Relaxed structures from a DFT study of these cases:
- C on O's site with added H near the interface of amorphous Al2O3 on amorphous InGaZnO4
- C on O's site near the interface of amorphous Al2O3 on amorphous InGaZnO4

They can include metastable forms and reference structures, such as a clean host or a free molecule. Learned potentials proposed many of the starting structures, and made any amorphous part.

A periodic cell (Al52CGa20HIn20O157Zn20, charge -1), relaxed in r2SCAN:
271
Lattice="11 0 0 0 11 0 0 0 25.6374" pbc="T T T"
O 7.58 9.453 0.194
O 0.29 9.891 0.233
Ga 8.315 3.706 0.25
In 2.574 3.931 0.476
O 5.673 7.162 0.592
Zn 6.943 0.217 0.671
Zn 3.56 0.502 0.682
O 8.991 5.31 0.943
Ga 5.707 5.283 1.02
In 9.415 9.061 1.038
O 5.832 3.202 1.149
In 3.573 7.484 1.093
O 1.392 7.691 1.122
In 10.965 6.115 1.151
O 3.859 5.335 1.359
O 3.02 2.179 1.594
O 9.099 2.648 1.56
Zn 0.002 2.869 1.632
O 3.331 9.759 1.573
O 0.391 0.936 1.736
Zn 1.454 9.609 1.861
O 0.924 4.46 2.169
O 5.769 0.239 2.285
O 8.774 10.56 2.437
Ga 5.785 2.063 2.534
O 9.606 7.492 2.506
O 6.413 5.591 2.787
Zn 8.421 5.768 2.77
Ga 10.345 0.262 3.08
O 4.288 7.65 3.099
Ga 2.766 2 3.393
Zn 8.875 2.823 3.473
O 0.351 9.67 3.493
In 4.268 9.852 3.467
O 7.179 2.01 3.735
O 1.032 6.706 3.675
O 4.529 2.603 3.805
Zn 4.862 4.663 3.751
Ga 1.279 4.867 3.988
Ga 10.67 7.912 3.98
O 2.843 0.318 4.057
O 9.297 4.582 4.095
In 7.385 10.888 4.146
O 1.551 2.986 4.324
Zn 2.846 7.113 4.299
In 6.027 7.283 4.323
O 6.032 9.353 4.404
O 10.063 1.427 4.465
O 3.152 5.168 4.523
Zn 1.579 10.177 5.008
O 7.888 6.906 5.147
O 2.954 8.846 5.109
O 6.048 4.191 5.234
Ga 5.631 2.407 5.431
O 8.755 10.029 5.507
Zn 0.207 2.918 5.739
In 8.052 4.844 5.715
O 10.576 8.003 5.769
O 6.499 0.874 5.884
O 0.844 4.949 5.937
O 4.952 6.874 6.129
In 2.849 4.15 6.414
In 9.778 0.501 6.497
O 4.141 2.384 6.586
In 8.662 8.231 6.697
O 0.876 10.793 6.7
Zn 0.28 6.543 6.883
In 3.834 8.38 6.962
Zn 2.754 0.992 7.129
O 9.889 2.52 7.077
O 1.591 2.607 7.223
O 4.13 10.469 7.324
H 6.455 3.953 7.525
Zn 5.644 5.719 7.52
O 1.751 7.781 7.631
C 7.4 4.486 7.673
In 6.352 10.886 7.687
O 7.01 8.856 7.85
Ga 0.857 9.402 7.939
O 4.047 4.573 8.049
O 9.676 6.739 8.048
O 8.409 0.465 8.133
In 8.15 2.598 8.49
Ga 4.418 2.768 8.58
O 10.14 9.284 8.586
O 6.054 1.882 8.665
In 0.299 3.063 8.837
Zn 8.386 5.511 9.024
O 4.176 8.4 9.066
O 3.323 1.232 9.163
Ga 3.882 10.294 9.243
O 5.829 6.233 9.398
O 1.973 9.846 9.392
Zn 2.259 7.697 9.639
O 10.956 1.171 9.657
O 9.515 3.831 9.665
Ga 9.94 7.768 9.814
In 6.31 8.236 9.751
O 5.686 10.431 9.868
O 1.765 3.929 10.014
In 9.374 10.908 9.975
Zn 1.652 0.565 10.201
O 8.228 7.075 10.281
O 4.573 3.452 10.414
Ga 4.668 5.312 10.441
O 0.516 7.01 10.401
Zn 6.137 1.318 10.571
O 8.086 1.501 10.586
O 3.193 6.464 10.816
Ga 2.911 3.024 11.214
O 9.719 9.272 11.192
In 9.234 2.866 11.647
In 1.252 5.393 11.57
O 2.235 1.425 11.78
O 3.381 9.388 11.87
Zn 7.547 6.257 11.98
Ga 4.226 7.537 12.029
O 5.885 8.52 12
O 5.433 5.953 12.103
O 10.993 3.724 12.171
O 5.25 1.245 12.259
O 8.133 4.501 12.406
Zn 5.014 10.357 12.389
O 2.868 4.274 12.531
O 10.159 1.151 12.794
Ga 9.793 8.879 12.977
Ga 0.976 1.313 13.103
O 8.3 7.707 13.24
Ga 2.277 9.143 13.347
O 0.555 8.276 13.421
Zn 4.362 4.894 13.476
O 3.246 7.372 13.547
Ga 5.95 2.036 13.722
O 0.659 5.593 13.673
Ga 6.709 8.442 13.78
O 7.797 2.184 13.853
Al 0.026 4.001 13.913
O 5.883 3.837 14.045
O 1.513 10.775 13.956
Al 7.774 4.05 14.07
O 6.267 10.197 14.082
O 1.024 2.628 14.362
O 9.481 9.903 14.483
Al 0.684 6.983 14.648
In 9.321 1.026 14.775
O 9.498 3.885 14.841
O 7.472 5.567 15.052
O 3.103 9.246 15.136
O 5.747 7.615 15.234
Al 3.654 7.522 15.347
O 5.332 1.445 15.409
O 4.139 5.708 15.371
O 10.222 7.218 15.584
Al 1.935 10.443 15.69
Al 6.204 10.926 15.684
Al 5.841 5.69 15.843
O 1.984 6.78 15.782
O 3.082 3.41 15.865
Al 9.823 8.963 15.946
Al 8.668 6.472 16.038
Al 1.403 2.538 16.121
Al 2.49 5.064 16.13
O 7.861 0.257 16.237
O 2.243 1.011 16.325
O 8.206 8.235 16.345
O 10.536 1.872 16.425
Al 4.603 2.756 16.435
O 0.711 4.271 16.393
O 0.423 9.676 16.386
Al 9.849 3.574 16.668
O 5.747 4.1 16.8
O 5.538 9.755 16.808
Al 6.529 8.222 16.933
O 8.078 2.784 17.208
O 8.927 5.134 17.203
O 3.975 7.677 17.304
O 6.651 6.399 17.377
Al 7.296 4.294 17.621
O 2.706 10.156 17.7
Al 7.919 1.135 17.771
Al 4.186 9.325 17.847
O 4.29 1.92 17.944
O 2.606 5.225 17.898
O 1.534 2.542 18.118
Al 0.948 9.57 18.104
Al 2.624 1.043 18.167
Al 2.754 6.893 18.349
O 10.28 3.48 18.524
Al 1.13 4.324 18.497
O 6.496 0.53 18.647
O 1.377 7.94 18.57
O 10.198 9.08 18.637
Al 10.89 1.791 18.713
O 6.773 8.507 18.715
O 9.329 0.808 18.775
O 0.859 0.191 18.865
O 0.1 5.746 18.854
Al 7.209 6.786 19.142
Al 9.46 5.029 19.219
O 7.468 4.713 19.331
Al 10.691 7.422 19.289
O 8.937 6.813 19.364
Al 5.117 1.493 19.474
O 4.562 9.34 19.631
Al 9.481 10.3 19.684
Al 6.391 9.964 19.789
O 3.341 0.861 19.902
O 3.466 6.764 19.966
O 1.845 4.264 20.302
O 5.955 6.379 20.34
O 5.987 2.785 20.444
O 0.433 1.895 20.498
O 7.99 10.184 20.528
Al 0.969 0.18 20.75
Al 6.156 4.608 20.76
Al 4.856 7.755 20.752
O 5.576 0.335 20.884
O 9.786 4.683 20.947
O 2.055 9.735 20.851
Al 2.945 5.459 21.023
O 0.119 7.44 21.014
Al 3.749 10.437 20.959
O 10.432 10.367 21.121
Al 1.317 3.02 21.444
O 6.215 8.761 21.463
O 4.375 4.552 21.597
Al 6.596 1.643 21.8
Al 0.082 5.75 21.82
Al 1.673 8.149 21.773
O 3.629 8.276 22.01
Al 7.6 9.599 22.145
O 8.262 2.308 22.219
O 1.86 6.271 22.161
O 7.192 4.83 22.277
Al 8.869 4.158 22.37
O 2.697 2.442 22.476
O 1.011 0.429 22.563
O 0.483 3.983 22.634
O 3.871 10.93 22.759
Al 4.144 3.361 22.889
Al 10.615 10.213 22.894
O 7.004 0.091 23.02
O 9.063 9.047 22.999
O 5.61 2.385 23.109
O 9.804 5.909 23.098
Al 2.477 0.853 23.313
O 0.774 8.826 23.278
O 5.032 6.423 23.545
Al 4.149 7.891 23.63
Al 6.582 5.739 23.676
Al 5.353 10.818 23.733
Al 8.689 1.669 23.838
Al 9.288 7.43 23.763
O 9.989 0.496 24.189
O 9.322 3.496 24.153
O 7.582 7.138 24.177
O 5.364 9.111 24.234
Al 0.102 3.919 24.316
O 4.06 3.481 24.658
O 2.839 8.007 24.766
O 2.156 0.522 24.972
Al 5.708 2.631 25
Al 1.058 8.372 25.012
O 6.685 4.577 25.057
O 5.192 0.802 25.212
O 7.5 1.935 25.155
O 1.013 5.129 25.197
O 10.276 7.647 25.225
Al 6.561 8.204 25.174
O 0.575 2.555 25.327
Al 0.447 0.725 25.503

A periodic cell (Al52CGa20HIn20O157Zn20, charge +3), relaxed in r2SCAN:
271
Lattice="11 0 0 0 11 0 0 0 25.6374" pbc="T T T"
Ga 8.316 3.714 0.228
O 7.543 9.476 0.279
O 0.299 9.903 0.273
In 2.535 3.907 0.46
Zn 6.872 0.242 0.689
Zn 3.526 0.53 0.681
O 5.71 7.167 0.728
Ga 5.767 5.263 1.018
O 8.96 5.323 0.982
In 9.411 9.103 1.029
In 10.947 6.123 1.069
In 3.572 7.498 1.12
O 5.837 3.194 1.175
O 1.401 7.691 1.167
O 3.886 5.279 1.444
O 9.051 2.641 1.557
Zn 10.956 2.886 1.584
O 3.386 9.806 1.642
O 0.411 0.967 1.74
O 3.055 2.201 1.657
Zn 1.494 9.614 1.859
O 0.94 4.46 2.126
O 5.891 0.327 2.458
O 9.686 7.541 2.468
Ga 5.867 2.17 2.633
O 8.854 10.474 2.627
Zn 8.47 5.851 2.8
O 6.376 5.416 2.865
Ga 10.421 0.279 3.113
O 4.214 7.605 3.15
Zn 4.309 4.798 3.325
Ga 2.748 2.03 3.43
Zn 8.893 2.884 3.441
In 4.38 9.855 3.493
O 0.503 9.734 3.58
O 7.177 2.161 3.941
O 4.547 2.799 3.883
O 9.75 4.623 3.879
O 1.013 6.698 3.86
Ga 10.727 8.001 3.933
Ga 0.806 4.826 3.983
In 6.088 7.164 4.104
O 3.02 0.399 4.195
In 7.479 10.924 4.26
O 10.002 1.492 4.402
O 1.53 3.014 4.413
O 6.164 9.24 4.413
Zn 2.817 7.13 4.488
O 3.034 5.201 4.682
O 8.04 6.81 4.847
Zn 1.744 10.199 5.089
O 3.151 8.881 5.266
Ga 5.307 2.13 5.472
Zn 0.071 2.374 5.699
O 10.493 8.081 5.735
In 9.054 5.141 5.793
O 6.221 0.651 5.894
O 8.715 10.239 5.877
H 7.811 2.521 5.973
C 7.514 3.574 6.008
O 0.391 4.859 6.01
O 5.178 6.807 5.991
O 6.284 3.799 6.12
In 2.524 3.998 6.299
In 8.486 8.233 6.458
O 3.902 2.295 6.616
Zn 0.273 6.642 6.767
In 4.512 8.555 6.846
O 1.01 10.632 6.856
O 1.33 2.473 7.183
O 9.644 2.285 7.254
In 9.902 0.102 7.36
Zn 2.658 0.867 7.376
Zn 5.353 5.64 7.421
O 9.199 6.375 7.489
O 1.786 7.492 7.62
O 6.772 8.783 7.657
O 4.109 10.445 7.699
O 3.817 4.597 7.904
In 6.269 10.907 7.859
Ga 1.07 9.145 8.007
O 6.047 2.029 8.547
Ga 4.32 2.864 8.467
O 10.29 9.032 8.538
O 8.252 0.177 8.69
In 8.097 2.359 8.717
In 0.136 3.067 8.812
O 4.449 8.077 8.996
Zn 8.375 5.622 9.114
O 6.29 5.764 9.134
O 3.137 1.629 9.228
Zn 2.299 6.837 9.317
O 10.796 1.013 9.424
O 9.233 3.921 9.549
O 2.014 9.767 9.464
Ga 3.869 9.767 9.625
In 6.48 8.187 9.7
O 1.565 4.036 9.934
Zn 1.589 0.536 10.026
O 5.634 10.425 9.985
Ga 10.101 8.003 10.113
O 4.638 3.429 10.332
O 0.488 6.831 10.331
O 8.349 7.246 10.259
Ga 4.989 5.228 10.425
Zn 5.837 1.518 10.564
In 9.306 0.174 10.68
O 3.446 6.31 10.673
O 7.847 1.734 10.773
Ga 2.837 3.004 10.958
O 9.869 9.346 11.394
O 2.03 1.475 11.589
In 1.126 5.291 11.676
O 3.54 9.344 11.662
In 9.062 3.006 11.864
Ga 4.342 7.469 11.933
O 5.581 5.933 12.033
O 6.027 8.451 11.979
Zn 7.626 6.455 12.094
O 5.139 1.235 12.297
O 10.902 3.657 12.307
Zn 5.198 10.322 12.329
O 2.839 4.197 12.388
O 8.12 4.695 12.488
O 10.049 1.006 12.554
Ga 0.889 1.265 12.965
Ga 9.891 8.957 13.226
Ga 2.359 9.109 13.215
O 8.378 7.816 13.323
Zn 4.282 4.811 13.44
O 3.307 7.387 13.413
O 0.616 8.263 13.414
Ga 5.936 2.035 13.703
O 7.814 2.223 13.745
O 0.548 5.62 13.672
O 1.565 10.744 13.762
Ga 6.763 8.476 13.887
O 5.865 3.844 13.985
Al 0.027 4.005 14.146
Al 7.705 4.13 14.116
O 6.318 10.236 14.071
O 0.81 2.408 14.345
Al 0.644 7.009 14.683
O 9.562 9.998 14.689
In 9.295 1.097 14.851
O 9.385 3.827 14.883
O 3.168 9.272 15.001
O 7.443 5.645 15.058
O 5.719 7.641 15.233
O 4.13 5.715 15.277
Al 3.67 7.546 15.287
O 5.332 1.476 15.384
Al 1.975 10.465 15.528
O 2.013 6.803 15.704
O 10.226 7.285 15.671
Al 6.184 10.956 15.696
O 3.064 3.411 15.753
Al 5.807 5.747 15.849
O 0.676 4.271 15.999
Al 1.393 2.517 16.069
Al 2.458 5.066 16.052
Al 8.65 6.533 16.066
O 7.817 0.352 16.245
Al 9.863 9.023 16.238
O 2.25 1.001 16.257
O 8.163 8.283 16.328
O 0.568 9.667 16.309
Al 4.585 2.79 16.398
O 10.501 1.892 16.505
Al 9.761 3.58 16.706
O 5.726 4.141 16.756
O 5.54 9.765 16.799
Al 6.52 8.244 16.967
O 8.911 5.172 17.203
O 8.041 2.843 17.266
O 3.956 7.687 17.272
O 6.631 6.419 17.39
Al 7.246 4.368 17.641
O 2.786 10.206 17.703
Al 7.875 1.185 17.807
O 2.516 5.224 17.819
O 4.286 1.974 17.914
Al 4.215 9.32 17.869
O 1.538 2.593 18.017
Al 1.063 9.618 18.017
Al 2.647 1.069 18.118
Al 2.733 6.89 18.32
O 10.144 9.121 18.364
O 10.323 3.534 18.494
O 1.373 7.982 18.539
Al 10.881 1.798 18.629
Al 1.167 4.315 18.64
O 6.46 0.554 18.653
O 6.749 8.526 18.733
O 0.869 0.208 18.796
O 9.313 0.83 18.756
O 0.13 5.765 18.866
Al 9.46 5.078 19.201
Al 7.207 6.811 19.176
Al 10.709 7.456 19.232
O 7.457 4.785 19.344
O 8.954 6.875 19.306
Al 5.101 1.549 19.467
Al 9.478 10.29 19.601
O 4.56 9.361 19.652
Al 6.381 9.995 19.809
O 3.336 0.921 19.879
O 3.455 6.754 19.931
O 1.901 4.237 20.324
O 0.457 1.913 20.419
O 5.97 2.835 20.449
O 5.951 6.422 20.381
O 8.007 10.179 20.501
Al 0.983 0.193 20.687
Al 6.146 4.65 20.796
Al 4.837 7.787 20.754
O 2.097 9.767 20.846
O 5.567 0.383 20.89
O 9.759 4.736 20.924
Al 3.767 10.514 20.939
O 0.111 7.502 20.967
O 10.471 10.317 21.021
Al 2.948 5.488 21.052
Al 1.308 2.994 21.454
O 6.192 8.813 21.486
O 4.376 4.605 21.663
Al 6.58 1.687 21.804
Al 0.043 5.802 21.791
Al 1.675 8.174 21.757
O 3.61 8.198 22.034
O 1.805 6.278 22.139
Al 7.607 9.626 22.133
O 8.254 2.33 22.221
O 7.196 4.853 22.301
Al 8.878 4.168 22.364
O 0.987 0.469 22.509
O 2.688 2.457 22.508
O 0.416 3.961 22.595
Al 10.62 10.22 22.831
O 3.87 10.925 22.761
Al 4.132 3.382 22.923
O 7.015 0.114 23.031
O 9.073 9.07 22.979
O 5.592 2.393 23.134
O 9.796 5.936 23.093
Al 2.46 0.842 23.293
O 0.792 8.861 23.273
Al 6.6 5.76 23.701
O 5.041 6.436 23.71
Al 4.147 7.898 23.66
Al 5.355 10.818 23.739
Al 8.657 1.643 23.829
Al 9.285 7.458 23.756
O 9.995 0.497 24.181
O 9.314 3.506 24.172
O 7.592 7.162 24.226
Al 0.096 3.916 24.285
O 5.356 9.119 24.282
O 4.059 3.489 24.702
O 2.841 8.029 24.812
O 2.145 0.518 24.961
Al 5.702 2.618 25.017
Al 1.059 8.399 25.009
O 6.697 4.583 25.079
O 5.182 0.79 25.248
O 7.484 1.934 25.16
O 1.02 5.132 25.157
O 10.289 7.674 25.214
Al 6.547 8.203 25.225
O 0.593 2.568 25.323
Al 0.436 0.729 25.486

A periodic cell (Al52CGa20HIn20O157Zn20, charge +1), relaxed in r2SCAN:
271
Lattice="11 0 0 0 11 0 0 0 25.6374" pbc="T T T"
Ga 8.291 3.725 0.273
O 7.543 9.48 0.259
O 0.296 9.905 0.254
In 2.512 3.899 0.496
Zn 6.877 0.243 0.72
Zn 3.53 0.535 0.704
O 5.688 7.159 0.698
Ga 5.747 5.258 1.026
O 8.938 5.339 1.003
In 9.406 9.113 1.043
In 10.938 6.124 1.106
In 3.553 7.495 1.128
O 5.842 3.185 1.179
O 1.388 7.7 1.154
O 3.87 5.277 1.449
O 9.004 2.661 1.611
Zn 10.914 2.877 1.63
O 3.382 9.79 1.616
O 0.36 0.958 1.722
O 3.043 2.194 1.671
Zn 1.492 9.634 1.857
O 0.914 4.449 2.134
O 5.84 0.33 2.424
O 9.69 7.548 2.459
O 8.808 10.487 2.615
Ga 5.831 2.161 2.651
O 6.35 5.414 2.854
Zn 8.476 5.849 2.854
Ga 10.384 0.273 3.114
O 4.208 7.612 3.138
Zn 4.336 4.783 3.351
Ga 2.778 2.038 3.467
Zn 8.843 2.896 3.523
In 4.371 9.857 3.49
O 0.483 9.735 3.554
O 1.025 6.687 3.801
O 4.543 2.808 3.892
O 9.738 4.629 3.911
Ga 10.746 7.989 3.921
O 7.118 2.15 3.985
Ga 0.793 4.816 4.018
O 2.965 0.358 4.132
In 6.078 7.159 4.109
In 7.463 10.942 4.332
O 9.993 1.497 4.382
O 1.519 3.002 4.397
O 6.169 9.241 4.376
Zn 2.818 7.119 4.494
O 3.029 5.195 4.671
O 8.039 6.781 4.813
Zn 1.722 10.186 5.09
O 3.151 8.879 5.252
Ga 5.506 2.291 5.515
Zn 0.103 2.347 5.708
O 10.522 8.088 5.709
In 8.961 5.058 5.85
O 6.199 0.653 5.934
O 8.758 10.226 5.859
H 7.906 2.712 6.013
O 0.441 4.853 6.004
O 5.151 6.777 5.958
O 6.23 3.881 6.241
In 2.565 4.007 6.312
In 8.502 8.226 6.408
O 3.966 2.302 6.581
C 7.584 3.581 6.595
Zn 0.219 6.614 6.774
In 4.522 8.527 6.823
O 1.032 10.62 6.858
O 1.439 2.456 7.161
Zn 2.716 0.864 7.349
O 9.849 2.179 7.26
Zn 5.443 5.432 7.259
In 9.903 0.072 7.404
O 9.229 6.446 7.47
O 1.749 7.476 7.585
O 6.745 8.781 7.556
O 4.1 10.407 7.745
In 6.262 10.919 7.917
O 3.815 4.605 7.968
Ga 1.069 9.133 7.99
Ga 4.299 2.826 8.444
In 8.031 2.547 8.485
O 10.283 9.049 8.522
O 8.242 0.255 8.69
O 5.915 1.899 8.685
In 0.206 2.98 8.787
O 4.371 7.958 8.925
Zn 8.427 5.603 9.055
O 6.279 5.805 9.077
O 3.073 1.653 9.247
Zn 2.303 6.885 9.285
O 10.85 0.969 9.495
O 9.37 3.962 9.545
In 6.464 8.063 9.541
O 2.013 9.687 9.481
Ga 3.874 9.655 9.607
O 1.559 4.029 9.942
O 5.698 10.124 9.993
Zn 1.633 0.464 10.061
Ga 10.076 8.036 10.104
O 8.336 7.233 10.231
O 4.618 3.467 10.343
Ga 4.904 5.278 10.297
O 0.471 6.875 10.342
Zn 5.902 1.846 10.646
In 9.247 0.268 10.666
O 7.883 1.915 10.68
O 3.354 6.315 10.711
Ga 2.812 2.984 10.934
O 9.793 9.392 11.373
O 2.063 1.443 11.618
In 9.144 3.209 11.643
In 1.184 5.327 11.651
O 3.566 9.314 11.654
O 5.539 5.896 11.949
Ga 4.342 7.447 11.963
Zn 7.568 6.499 12.057
O 6.029 8.376 12.113
Zn 5.349 10.284 12.15
O 5.241 1.19 12.272
O 10.955 3.673 12.312
O 2.827 4.154 12.401
O 8.13 4.749 12.488
O 10.032 1.03 12.566
Ga 0.867 1.275 12.945
Ga 9.877 8.963 13.186
Ga 2.38 9.13 13.199
Zn 4.309 4.774 13.372
O 3.287 7.39 13.432
O 8.396 7.791 13.358
O 0.618 8.284 13.395
Ga 5.962 1.997 13.72
O 0.601 5.623 13.671
O 7.813 2.232 13.793
O 1.561 10.751 13.758
Ga 6.77 8.477 13.909
O 5.866 3.82 13.961
Al 0.046 4.012 14.13
Al 7.723 4.106 14.086
O 6.377 10.248 14.086
O 0.797 2.398 14.353
Al 0.67 7.025 14.657
O 9.568 9.993 14.67
In 9.307 1.101 14.797
O 9.407 3.872 14.879
O 3.156 9.273 15.018
O 7.43 5.613 15.066
O 4.122 5.704 15.261
Al 3.664 7.542 15.285
O 5.72 7.63 15.261
O 5.335 1.458 15.402
Al 1.955 10.467 15.511
O 10.245 7.284 15.648
O 2.011 6.808 15.724
Al 6.216 10.947 15.701
O 3.061 3.397 15.767
Al 5.795 5.734 15.841
O 0.686 4.27 16.01
Al 2.463 5.061 16.041
Al 8.676 6.514 16.009
Al 1.387 2.512 16.07
Al 9.859 9.018 16.196
O 7.848 0.348 16.255
O 2.235 0.989 16.27
O 8.173 8.251 16.333
O 0.557 9.671 16.318
Al 4.585 2.777 16.398
O 10.496 1.897 16.512
Al 9.763 3.589 16.693
O 5.717 4.13 16.756
O 5.555 9.76 16.807
Al 6.519 8.22 16.963
O 8.919 5.191 17.201
O 8.043 2.861 17.267
O 3.955 7.688 17.277
O 6.606 6.395 17.408
Al 7.244 4.392 17.625
O 2.784 10.207 17.734
Al 7.887 1.199 17.8
O 2.518 5.222 17.818
O 4.282 1.967 17.921
Al 4.217 9.322 17.861
O 1.538 2.592 18.027
Al 1.056 9.62 18.023
Al 2.642 1.066 18.125
Al 2.726 6.89 18.311
O 10.149 9.123 18.396
O 10.325 3.543 18.492
O 1.37 7.983 18.543
Al 10.878 1.804 18.621
Al 1.162 4.318 18.631
O 6.47 0.562 18.652
O 6.752 8.517 18.732
O 0.86 0.212 18.804
O 9.31 0.844 18.772
O 0.129 5.772 18.871
Al 9.459 5.08 19.198
Al 7.204 6.802 19.175
Al 10.702 7.464 19.236
O 7.459 4.78 19.342
O 8.949 6.872 19.326
Al 5.105 1.547 19.468
O 4.562 9.361 19.649
Al 9.479 10.301 19.609
Al 6.382 9.993 19.8
O 3.329 0.927 19.89
O 3.45 6.753 19.928
O 1.887 4.243 20.326
O 0.451 1.92 20.424
O 5.945 6.414 20.381
O 5.974 2.829 20.457
O 8.004 10.178 20.502
Al 0.98 0.202 20.692
Al 6.146 4.644 20.796
Al 4.835 7.785 20.751
O 2.091 9.771 20.848
O 5.562 0.379 20.883
O 9.761 4.732 20.924
Al 3.764 10.514 20.939
Al 2.943 5.487 21.047
O 0.109 7.507 20.971
O 10.464 10.332 21.035
Al 1.297 3.002 21.462
O 6.192 8.804 21.479
O 4.367 4.596 21.654
Al 6.576 1.679 21.82
Al 0.038 5.807 21.79
Al 1.67 8.18 21.761
O 3.605 8.203 22.03
O 1.802 6.279 22.138
Al 7.597 9.627 22.134
O 8.253 2.335 22.236
O 7.194 4.855 22.3
Al 8.88 4.181 22.372
O 0.991 0.474 22.514
O 2.681 2.468 22.512
O 0.404 3.964 22.61
Al 10.616 10.23 22.842
O 3.865 10.931 22.761
Al 4.125 3.392 22.936
O 6.985 0.107 23.019
O 9.064 9.077 22.982
O 5.587 2.406 23.138
O 9.782 5.946 23.082
Al 2.46 0.853 23.302
O 0.785 8.864 23.272
Al 6.591 5.756 23.704
O 5.028 6.42 23.668
Al 4.138 7.884 23.657
Al 5.343 10.809 23.749
Al 9.274 7.463 23.763
Al 8.678 1.686 23.853
O 9.994 0.513 24.179
O 9.305 3.524 24.189
O 7.578 7.164 24.217
Al 0.09 3.927 24.306
O 5.346 9.107 24.274
O 4.043 3.486 24.714
O 2.829 8.011 24.8
O 2.144 0.539 24.969
Al 5.694 2.614 25.028
Al 1.047 8.391 25.014
O 6.683 4.585 25.081
O 5.176 0.79 25.242
O 7.484 1.934 25.165
O 1.009 5.146 25.17
O 10.276 7.674 25.214
Al 6.541 8.206 25.227
O 0.572 2.578 25.34
Al 0.433 0.737 25.497
